Calculated properties

Compound & Symmetry & Method & Worst-axis ρ0λ [×10⁻¹⁶ Ω m²] \\
\hline
Mg7Bi5 & C2/m & r2SCAN+rVV10 & 612 \\